Simulation summary

Task: estimate the DFT-r2SCAN result for Mg1 Sb2 Zn2 (space group P-3m1, trigonal).
Answer: rigidity modulus 18 GPa and Young's modulus E 48 GPa

Task: estimate the HSE06, on the structure from r2SCANh, of the electrons alone, at long wavelengths result for chalcopyrite cadmium silicon diarsenide (space group I-42d, tetragonal).
Answer: HSE06 refractive index 3.253 and optical birefringence from the HSE06 hybrid functional 0.022

Q: What does DFT-r2SCAN give for the (10-12) Ir1 Ni1 Zr1 surface (space group P6₃/mmc, hexagonal) (treated as non-magnetic)?
A: The surface energy is 2.29 J/m2.

Task: estimate the r2SCAN+D4 result for the (021) surface of LaTe5 (space group Cmcm).
Answer: surface energy 0.19 J/m2

Q: What does AMSET (on r2SCAN's bands) give for Ge2 Na2 S5 (space group Cmcm, orthorhombic)?
A: The electron drift mobility in the photodiode is 6.2 cm² V⁻¹ s⁻¹ and the mobility μp of holes in the photodiode material is 2.7 cm² V⁻¹ s⁻¹.

Task: estimate the r2SCAN+U result for Fe1 Li1 Mg1 O3 (space group Imm2, orthorhombic).
Answer: site magnetic moment (max.) 3.98 Bohr magnetons, μ0M 0.00 T and min(E_non-FM) − EFM -99 meV per magnetic atom

Q: What does phonons alone in PBEsol, at 300 K give for Ge1 La2 Rh2 (space group C2/c, monoclinic)?
A: The electron MFP at 300 K is 1.7 nm.

Task: estimate the r2SCAN+rVV10 result for Al1 Si1 Te1 (space group R-3m, rhombohedral).
Answer: magnetic moment 0.00 Bohr magnetons per atom

Q: What does DFT-r2SCAN give for Ge6 Mn6 Y1 (space group P6/mmm, hexagonal)?
A: The bulk modulus B0 is 132 GPa.

Task: estimate the HSEsol result for Rb2 Te5 (space group C2/m, monoclinic).
Answer: electronic part of the relative permittivity (εel) 10.60, frequency of the lowest Γ-point optical mode 48 cm^-1 and frequency of the highest optical mode at the Γ point (LO–TO splitting included) 176 cm^-1

Q: What does DFT-PBEsol give for As3 La4 S1 (space group Cmmm, orthorhombic)?
A: The square-wire resistivity ρ (w = 8 nm, T = 300 K) is 46.5 uOhm cm.

Q: What does DFT-HSE06 give for AlAsO₃ (aluminium arsenite) (space group Pnma, orthorhombic)?
A: The computed band gap Eg is 4.82 eV.